Relaxed structures from a DFT study of interstitial H at the threading edge (a-type) dislocation in AlN (P63mc)

They can include metastable forms and reference structures, such as a clean host or a free molecule. Learned potentials proposed many of the starting structures, and made any amorphous part.

The defect in the perfect supercell (Al336HN336, charge -1), relaxed in r2SCAN:
673
Lattice="17.088 -18.8346 0 20.1949 18.8346 0 0 0 9.9566" pbc="T T T"
N 17.086 -17.03 1.881
N 15.526 -14.342 1.873
N 18.645 -14.342 1.873
N 21.748 -14.345 1.884
N 10.871 -11.657 1.885
N 13.977 -11.654 1.883
N 17.086 -11.654 1.881
N 20.195 -11.654 1.883
N 23.3 -11.657 1.885
N 9.319 -8.968 1.885
N 12.425 -8.966 1.885
N 15.532 -8.964 1.885
N 18.639 -8.964 1.885
N 21.747 -8.965 1.885
N 24.852 -8.967 1.886
N 7.767 -6.279 1.884
N 10.873 -6.276 1.885
N 13.979 -6.275 1.886
N 17.086 -6.274 1.886
N 20.193 -6.275 1.886
N 23.299 -6.276 1.886
N 26.405 -6.277 1.886
N 29.511 -6.279 1.885
N 6.215 -3.588 1.881
N 9.321 -3.587 1.885
N 12.427 -3.585 1.886
N 15.533 -3.585 1.887
N 18.639 -3.584 1.887
N 21.745 -3.585 1.887
N 24.851 -3.586 1.886
N 27.957 -3.587 1.885
N 31.063 -3.589 1.882
N 1.559 -0.901 1.881
N 4.667 -0.894 1.874
N 7.77 -0.896 1.883
N 10.874 -0.895 1.886
N 13.98 -0.895 1.887
N 17.086 -0.894 1.887
N 20.192 -0.894 1.887
N 23.298 -0.895 1.887
N 26.403 -0.895 1.886
N 29.508 -0.896 1.883
N 32.611 -0.894 1.873
N 35.719 -0.901 1.881
N 3.12 1.804 1.885
N 6.216 1.795 1.884
N 9.32 1.795 1.885
N 12.426 1.796 1.887
N 15.532 1.796 1.887
N 18.639 1.796 1.887
N 21.745 1.796 1.887
N 24.852 1.795 1.887
N 27.958 1.795 1.885
N 31.062 1.795 1.884
N 34.158 1.804 1.885
N 7.766 4.486 1.885
N 10.872 4.486 1.886
N 13.979 4.486 1.887
N 17.085 4.486 1.887
N 20.192 4.486 1.887
N 23.299 4.486 1.887
N 26.406 4.485 1.886
N 29.512 4.486 1.885
N 32.618 4.489 1.884
N 9.318 7.176 1.886
N 12.424 7.175 1.887
N 15.531 7.175 1.887
N 18.639 7.176 1.887
N 21.746 7.176 1.887
N 24.853 7.175 1.886
N 27.96 7.175 1.886
N 10.87 9.866 1.886
N 13.977 9.864 1.886
N 17.084 9.865 1.886
N 20.192 9.865 1.886
N 23.3 9.865 1.885
N 26.408 9.865 1.885
N 15.529 12.553 1.883
N 18.637 12.553 1.884
N 21.748 12.553 1.884
N 24.855 12.553 1.883
N 17.082 15.239 1.874
N 20.192 15.23 1.885
N 23.302 15.239 1.874
Al 13.98 -15.248 2.476
Al 17.086 -15.239 2.456
Al 20.192 -15.248 2.476
Al 12.427 -12.557 2.474
Al 15.532 -12.556 2.469
Al 18.639 -12.556 2.469
Al 21.744 -12.557 2.474
Al 10.873 -9.866 2.474
Al 13.979 -9.865 2.474
Al 17.085 -9.865 2.473
Al 20.192 -9.865 2.474
Al 23.298 -9.866 2.475
Al 26.405 -9.866 2.475
Al 9.319 -7.174 2.474
Al 12.425 -7.174 2.475
Al 15.532 -7.174 2.475
Al 18.639 -7.174 2.475
Al 21.746 -7.174 2.475
Al 24.852 -7.174 2.475
Al 27.959 -7.174 2.475
Al 4.657 -4.484 2.469
Al 7.764 -4.483 2.473
Al 10.871 -4.483 2.475
Al 13.978 -4.483 2.475
Al 17.085 -4.482 2.476
Al 20.192 -4.482 2.476
Al 23.299 -4.483 2.476
Al 26.406 -4.483 2.475
Al 29.513 -4.483 2.473
Al 3.111 -1.797 2.456
Al 6.211 -1.792 2.469
Al 9.318 -1.792 2.474
Al 12.425 -1.792 2.475
Al 15.532 -1.792 2.476
Al 18.639 -1.791 2.476
Al 21.746 -1.791 2.476
Al 24.853 -1.792 2.476
Al 27.96 -1.792 2.474
Al 31.067 -1.792 2.469
Al 34.167 -1.797 2.456
Al 1.555 0.9 2.452
Al 4.656 0.898 2.476
Al 7.762 0.898 2.474
Al 10.87 0.898 2.475
Al 13.978 0.899 2.476
Al 17.085 0.9 2.477
Al 20.193 0.9 2.477
Al 23.3 0.899 2.476
Al 26.408 0.899 2.475
Al 29.515 0.898 2.474
Al 32.622 0.898 2.476
Al 35.723 0.9 2.452
Al 6.208 3.587 2.474
Al 9.316 3.588 2.475
Al 12.424 3.589 2.476
Al 15.532 3.59 2.476
Al 18.639 3.59 2.477
Al 21.747 3.59 2.476
Al 24.854 3.59 2.476
Al 27.962 3.588 2.475
Al 31.07 3.587 2.474
Al 7.763 6.278 2.475
Al 10.87 6.279 2.476
Al 13.978 6.28 2.476
Al 17.086 6.281 2.476
Al 20.193 6.281 2.476
Al 23.3 6.281 2.476
Al 26.408 6.279 2.475
Al 29.515 6.278 2.475
Al 12.424 8.97 2.475
Al 15.532 8.971 2.475
Al 18.639 8.973 2.475
Al 21.746 8.972 2.475
Al 24.853 8.971 2.475
Al 27.961 8.969 2.475
Al 13.978 11.661 2.474
Al 17.086 11.662 2.474
Al 20.193 11.664 2.474
Al 23.299 11.662 2.474
Al 26.407 11.66 2.474
Al 15.533 14.351 2.469
Al 18.64 14.353 2.476
Al 21.745 14.353 2.476
Al 20.193 17.036 2.452
N 17.086 -15.22 4.341
N 3.127 -1.806 4.341
N 34.151 -1.806 4.341
N 1.551 0.897 4.342
N 35.727 0.897 4.342
N 20.192 17.042 4.342
N 13.981 -15.248 4.376
N 20.19 -15.248 4.376
N 12.426 -12.556 4.374
N 21.746 -12.555 4.374
N 15.531 -12.547 4.368
N 18.641 -12.547 4.368
N 10.873 -9.865 4.375
N 13.978 -9.861 4.373
N 17.086 -9.859 4.373
N 20.193 -9.861 4.373
N 23.299 -9.864 4.375
N 26.405 -9.866 4.375
N 9.32 -7.175 4.374
N 12.426 -7.173 4.375
N 15.532 -7.171 4.375
N 18.639 -7.171 4.375
N 21.746 -7.172 4.375
N 24.851 -7.174 4.375
N 27.957 -7.176 4.375
N 4.664 -4.489 4.368
N 7.769 -4.486 4.372
N 10.874 -4.483 4.374
N 13.98 -4.482 4.375
N 17.086 -4.481 4.376
N 20.192 -4.481 4.376
N 23.298 -4.482 4.376
N 26.403 -4.484 4.375
N 29.508 -4.486 4.373
N 6.22 -1.795 4.368
N 9.322 -1.793 4.373
N 12.427 -1.792 4.375
N 15.533 -1.791 4.376
N 18.639 -1.791 4.376
N 21.745 -1.791 4.376
N 24.851 -1.792 4.375
N 27.955 -1.793 4.374
N 31.058 -1.795 4.369
N 4.655 0.896 4.376
N 7.765 0.898 4.374
N 10.872 0.899 4.375
N 13.979 0.899 4.376
N 17.086 0.899 4.377
N 20.192 0.899 4.377
N 23.299 0.899 4.376
N 26.406 0.899 4.375
N 29.513 0.898 4.374
N 32.623 0.896 4.376
N 6.21 3.588 4.374
N 9.318 3.589 4.375
N 12.425 3.589 4.376
N 15.532 3.59 4.376
N 18.639 3.59 4.377
N 21.746 3.589 4.376
N 24.853 3.589 4.376
N 27.96 3.589 4.375
N 31.068 3.588 4.373
N 7.764 6.279 4.375
N 10.871 6.279 4.376
N 13.978 6.279 4.376
N 17.086 6.28 4.376
N 20.192 6.28 4.376
N 23.299 6.28 4.376
N 26.406 6.279 4.375
N 29.514 6.278 4.375
N 12.424 8.969 4.375
N 15.532 8.97 4.375
N 18.639 8.97 4.375
N 21.746 8.97 4.375
N 24.853 8.97 4.375
N 27.961 8.968 4.375
N 13.975 11.658 4.374
N 17.085 11.661 4.374
N 20.192 11.662 4.374
N 23.299 11.661 4.374
N 26.409 11.657 4.373
N 15.525 14.345 4.369
N 18.639 14.354 4.376
N 21.746 14.354 4.376
Al 17.086 -17.024 4.923
Al 1.565 -0.904 4.924
Al 35.713 -0.904 4.923
Al 21.738 -14.355 4.965
Al 15.535 -14.348 4.958
Al 18.636 -14.348 4.958
Al 10.875 -11.661 4.964
Al 13.979 -11.659 4.962
Al 17.085 -11.658 4.96
Al 20.192 -11.658 4.962
Al 23.296 -11.661 4.964
Al 9.32 -8.969 4.964
Al 12.425 -8.968 4.963
Al 15.532 -8.967 4.963
Al 18.639 -8.967 4.963
Al 21.745 -8.968 4.964
Al 24.851 -8.969 4.965
Al 7.765 -6.278 4.963
Al 10.872 -6.277 4.964
Al 13.979 -6.277 4.964
Al 17.085 -6.276 4.964
Al 20.192 -6.276 4.965
Al 23.299 -6.277 4.965
Al 26.406 -6.278 4.964
Al 29.513 -6.278 4.963
Al 6.212 -3.587 4.96
Al 9.318 -3.586 4.963
Al 12.425 -3.586 4.964
Al 15.532 -3.585 4.965
Al 18.639 -3.585 4.965
Al 21.746 -3.586 4.965
Al 24.853 -3.586 4.965
Al 27.959 -3.586 4.963
Al 31.066 -3.587 4.96
Al 4.658 -0.9 4.958
Al 7.764 -0.896 4.962
Al 10.871 -0.895 4.964
Al 13.978 -0.895 4.965
Al 17.085 -0.894 4.965
Al 20.192 -0.894 4.966
Al 23.3 -0.895 4.965
Al 26.407 -0.895 4.964
Al 29.514 -0.896 4.962
Al 32.62 -0.9 4.958
Al 3.083 1.782 4.979
Al 6.202 1.792 4.965
Al 9.314 1.794 4.964
Al 12.423 1.795 4.965
Al 15.531 1.796 4.966
Al 18.639 1.797 4.966
Al 21.747 1.797 4.966
Al 24.855 1.796 4.965
Al 27.964 1.794 4.964
Al 31.076 1.792 4.965
Al 34.195 1.782 4.979
Al 7.759 4.483 4.964
Al 10.869 4.485 4.965
Al 13.977 4.486 4.965
Al 17.085 4.487 4.965
Al 20.193 4.488 4.965
Al 23.301 4.487 4.965
Al 26.409 4.486 4.965
Al 29.518 4.483 4.964
Al 32.628 4.479 4.965
Al 9.316 7.174 4.965
Al 12.424 7.176 4.965
Al 15.532 7.178 4.965
Al 18.639 7.179 4.965
Al 21.746 7.179 4.965
Al 24.854 7.177 4.965
Al 27.962 7.175 4.964
Al 10.87 9.866 4.964
Al 13.978 9.867 4.964
Al 17.086 9.871 4.964
Al 20.193 9.873 4.964
Al 23.299 9.871 4.964
Al 26.407 9.866 4.964
Al 15.531 12.558 4.962
Al 18.641 12.567 4.965
Al 21.744 12.567 4.965
Al 24.854 12.558 4.962
Al 17.083 15.25 4.958
Al 23.302 15.25 4.958
Al 20.193 15.273 4.98
N 17.086 -16.946 6.778
N 1.632 -0.943 6.779
N 35.646 -0.943 6.779
N 21.74 -14.354 6.863
N 15.526 -14.327 6.856
N 18.645 -14.327 6.856
N 10.873 -11.66 6.863
N 13.976 -11.65 6.861
N 20.196 -11.65 6.861
N 23.298 -11.659 6.864
N 17.086 -11.649 6.86
N 9.32 -8.969 6.864
N 12.425 -8.965 6.863
N 15.532 -8.963 6.863
N 18.64 -8.963 6.863
N 21.747 -8.964 6.864
N 24.852 -8.968 6.864
N 7.768 -6.28 6.863
N 10.873 -6.277 6.864
N 13.979 -6.275 6.864
N 17.086 -6.274 6.864
N 20.193 -6.274 6.864
N 23.299 -6.275 6.864
N 26.404 -6.278 6.864
N 29.509 -6.28 6.863
N 6.219 -3.591 6.86
N 9.322 -3.587 6.863
N 12.427 -3.585 6.864
N 15.533 -3.584 6.865
N 18.639 -3.584 6.865
N 21.745 -3.585 6.865
N 24.851 -3.586 6.864
N 27.955 -3.588 6.863
N 31.058 -3.591 6.86
N 4.68 -0.902 6.856
N 7.773 -0.896 6.861
N 10.875 -0.895 6.864
N 13.98 -0.894 6.865
N 17.086 -0.894 6.865
N 20.192 -0.894 6.865
N 23.298 -0.894 6.865
N 26.402 -0.895 6.864
N 29.504 -0.897 6.861
N 32.598 -0.902 6.856
N 3.067 1.773 6.875
N 6.204 1.793 6.863
N 9.317 1.795 6.864
N 12.425 1.796 6.865
N 15.532 1.796 6.865
N 18.639 1.796 6.866
N 21.746 1.796 6.865
N 24.853 1.796 6.865
N 27.961 1.795 6.864
N 31.073 1.792 6.863
N 34.211 1.773 6.874
N 7.762 4.484 6.864
N 10.871 4.485 6.865
N 13.978 4.486 6.865
N 17.085 4.486 6.865
N 20.192 4.487 6.865
N 23.299 4.486 6.865
N 26.407 4.485 6.864
N 29.516 4.484 6.864
N 32.626 4.48 6.863
N 9.317 7.175 6.864
N 12.424 7.175 6.865
N 15.532 7.176 6.865
N 18.639 7.177 6.865
N 21.746 7.177 6.865
N 24.853 7.176 6.864
N 27.961 7.174 6.864
N 10.87 9.865 6.864
N 13.976 9.864 6.864
N 17.085 9.868 6.864
N 20.192 9.869 6.864
N 23.299 9.868 6.864
N 26.409 9.863 6.863
N 15.526 12.55 6.862
N 18.64 12.564 6.863
N 21.745 12.564 6.863
N 24.858 12.55 6.861
N 17.069 15.232 6.857
N 23.316 15.232 6.857
N 20.192 15.292 6.875
Al 13.996 -15.269 7.445
Al 20.175 -15.269 7.446
Al 17.085 -15.227 7.432
Al 15.53 -12.55 7.449
Al 18.641 -12.55 7.449
Al 4.662 -4.488 7.449
Al 3.121 -1.803 7.432
Al 6.217 -1.794 7.449
Al 31.06 -1.794 7.449
Al 34.157 -1.802 7.432
Al 4.629 0.894 7.446
Al 32.649 0.894 7.446
Al 15.528 14.347 7.449
Al 18.65 14.378 7.446
Al 21.735 14.378 7.446
Al 12.43 -12.562 7.451
Al 21.741 -12.562 7.451
Al 10.874 -9.867 7.452
Al 13.978 -9.863 7.452
Al 17.085 -9.863 7.451
Al 20.193 -9.863 7.452
Al 23.297 -9.867 7.453
Al 26.404 -9.866 7.454
Al 9.319 -7.176 7.452
Al 12.425 -7.174 7.453
Al 15.532 -7.173 7.453
Al 18.639 -7.173 7.453
Al 21.746 -7.173 7.454
Al 24.852 -7.175 7.454
Al 27.958 -7.175 7.453
Al 7.767 -4.485 7.451
Al 10.872 -4.483 7.453
Al 13.979 -4.482 7.454
Al 17.086 -4.482 7.454
Al 20.192 -4.482 7.454
Al 23.299 -4.483 7.454
Al 26.405 -4.484 7.453
Al 29.511 -4.485 7.451
Al 9.32 -1.792 7.452
Al 12.425 -1.792 7.454
Al 15.532 -1.791 7.454
Al 18.639 -1.791 7.455
Al 21.746 -1.791 7.455
Al 24.852 -1.792 7.454
Al 27.958 -1.793 7.452
Al 1.426 0.826 7.475
Al 35.851 0.826 7.474
Al 7.756 0.897 7.451
Al 10.869 0.899 7.453
Al 13.977 0.899 7.454
Al 17.085 0.9 7.455
Al 20.193 0.9 7.455
Al 23.3 0.899 7.454
Al 26.409 0.899 7.453
Al 29.522 0.898 7.451
Al 6.202 3.583 7.452
Al 9.314 3.587 7.453
Al 12.423 3.589 7.454
Al 15.532 3.59 7.455
Al 18.639 3.591 7.455
Al 21.747 3.591 7.455
Al 24.855 3.59 7.454
Al 27.964 3.588 7.453
Al 31.076 3.584 7.452
Al 7.761 6.276 7.453
Al 10.869 6.278 7.454
Al 13.978 6.28 7.454
Al 17.086 6.282 7.454
Al 20.193 6.282 7.454
Al 23.3 6.281 7.454
Al 26.408 6.279 7.453
Al 29.517 6.276 7.453
Al 12.424 8.969 7.454
Al 15.533 8.973 7.453
Al 18.64 8.975 7.453
Al 21.746 8.974 7.453
Al 24.852 8.972 7.453
Al 27.961 8.968 7.453
Al 13.977 11.659 7.452
Al 17.089 11.668 7.451
Al 20.193 11.671 7.452
Al 23.296 11.668 7.451
Al 26.408 11.658 7.452
Al 20.192 17.186 7.475
H 17.085 -18.833 8.042
N 13.973 -15.237 9.347
N 17.086 -15.24 9.341
N 20.198 -15.237 9.347
N 15.532 -12.548 9.349
N 18.64 -12.548 9.349
N 4.664 -4.488 9.349
N 3.109 -1.796 9.341
N 6.218 -1.796 9.349
N 31.059 -1.796 9.349
N 34.168 -1.796 9.341
N 4.669 0.898 9.347
N 32.609 0.898 9.347
N 15.526 14.347 9.349
N 18.634 14.341 9.347
N 21.751 14.341 9.347
N 12.424 -12.552 9.351
N 21.747 -12.551 9.351
N 10.872 -9.864 9.352
N 13.978 -9.861 9.352
N 17.086 -9.859 9.351
N 20.193 -9.86 9.352
N 23.299 -9.863 9.353
N 26.405 -9.865 9.354
N 9.32 -7.175 9.352
N 12.426 -7.172 9.353
N 15.533 -7.171 9.353
N 18.639 -7.171 9.353
N 21.746 -7.172 9.354
N 24.851 -7.174 9.354
N 27.957 -7.175 9.353
N 7.769 -4.486 9.351
N 10.874 -4.483 9.353
N 13.98 -4.482 9.354
N 17.086 -4.481 9.354
N 20.192 -4.481 9.354
N 23.298 -4.482 9.354
N 26.403 -4.484 9.353
N 29.508 -4.486 9.351
N 9.322 -1.793 9.352
N 12.427 -1.792 9.354
N 15.533 -1.791 9.354
N 18.639 -1.791 9.355
N 21.745 -1.791 9.354
N 24.851 -1.792 9.354
N 27.955 -1.794 9.352
N 1.583 0.916 9.398
N 7.769 0.898 9.351
N 10.874 0.899 9.353
N 13.98 0.899 9.354
N 17.086 0.899 9.355
N 20.192 0.899 9.355
N 23.298 0.899 9.354
N 26.404 0.898 9.353
N 29.509 0.897 9.351
N 35.695 0.916 9.397
N 6.213 3.59 9.352
N 9.319 3.589 9.353
N 12.425 3.589 9.354
N 15.532 3.589 9.355
N 18.639 3.589 9.355
N 21.746 3.589 9.354
N 24.852 3.589 9.354
N 27.959 3.589 9.353
N 31.065 3.59 9.352
N 7.765 6.28 9.353
N 10.871 6.279 9.354
N 13.978 6.279 9.354
N 17.085 6.279 9.354
N 20.192 6.279 9.354
N 23.299 6.279 9.354
N 26.406 6.279 9.353
N 29.513 6.279 9.353
N 12.424 8.969 9.354
N 15.531 8.969 9.353
N 18.639 8.969 9.353
N 21.746 8.969 9.353
N 24.854 8.968 9.353
N 27.961 8.969 9.353
N 13.975 11.658 9.352
N 17.083 11.657 9.351
N 20.192 11.658 9.353
N 23.302 11.657 9.351
N 26.409 11.658 9.352
N 20.193 17.004 9.398
Al 17.086 -17.046 9.94
Al 15.531 -14.352 9.93
Al 18.64 -14.352 9.93
Al 21.743 -14.349 9.939
Al 10.873 -11.659 9.941
Al 13.979 -11.659 9.94
Al 17.086 -11.659 9.938
Al 20.192 -11.659 9.94
Al 23.298 -11.659 9.942
Al 9.319 -8.968 9.942
Al 12.425 -8.968 9.942
Al 15.532 -8.967 9.941
Al 18.639 -8.967 9.941
Al 21.746 -8.968 9.942
Al 24.852 -8.968 9.943
Al 7.765 -6.277 9.941
Al 10.872 -6.277 9.942
Al 13.979 -6.277 9.942
Al 17.085 -6.276 9.943
Al 20.192 -6.276 9.943
Al 23.299 -6.277 9.943
Al 26.406 -6.277 9.943
Al 29.513 -6.277 9.941
Al 6.211 -3.587 9.938
Al 9.318 -3.586 9.941
Al 12.425 -3.586 9.943
Al 15.532 -3.585 9.943
Al 18.639 -3.585 9.943
Al 21.746 -3.586 9.943
Al 24.853 -3.586 9.943
Al 27.959 -3.586 9.941
Al 31.067 -3.586 9.938
Al 1.546 -0.893 9.94
Al 4.656 -0.894 9.93
Al 7.764 -0.896 9.94
Al 10.871 -0.895 9.942
Al 13.978 -0.895 9.943
Al 17.085 -0.894 9.944
Al 20.192 -0.894 9.944
Al 23.299 -0.895 9.943
Al 26.406 -0.895 9.942
Al 29.514 -0.896 9.94
Al 32.622 -0.894 9.93
Al 35.732 -0.894 9.94
Al 3.117 1.802 9.941
Al 6.21 1.792 9.939
Al 9.316 1.794 9.942
Al 12.424 1.795 9.943
Al 15.532 1.796 9.944
Al 18.639 1.797 9.944
Al 21.746 1.796 9.944
Al 24.854 1.796 9.943
Al 27.961 1.794 9.942
Al 31.068 1.793 9.939
Al 34.161 1.802 9.941
Al 7.762 4.484 9.942
Al 10.87 4.485 9.943
Al 13.978 4.486 9.944
Al 17.085 4.487 9.944
Al 20.193 4.487 9.944
Al 23.3 4.487 9.943
Al 26.408 4.486 9.943
Al 29.516 4.484 9.942
Al 32.623 4.486 9.939
Al 9.316 7.175 9.943
Al 12.424 7.176 9.943
Al 15.532 7.177 9.943
Al 18.639 7.178 9.943
Al 21.746 7.178 9.943
Al 24.854 7.177 9.943
Al 27.962 7.175 9.942
Al 10.871 9.866 9.943
Al 13.978 9.867 9.942
Al 17.085 9.869 9.942
Al 20.193 9.87 9.942
Al 23.3 9.868 9.942
Al 26.407 9.866 9.942
Al 15.532 12.558 9.94
Al 18.637 12.559 9.939
Al 21.748 12.559 9.939
Al 24.853 12.558 9.94
Al 17.088 15.248 9.931
Al 20.193 15.233 9.941
Al 23.297 15.248 9.931
